Computed values

a shorted capacitor of monoclinic (P21/c) ZrO2 (001) between Rh(110) electrodes, 8 cation planes thick, clamped to the polar phase's lattice, twofold axis a along the polar phase's long axis, fcc Rh strained to fit the film, abrupt single-domain model
functional: r²SCAN+rVV10
remark: the same calculation in HSE06 missed its lab check
electron barrier (mean of both interfaces): 1.39 eV
hole barrier (mean of both interfaces): 2.80 eV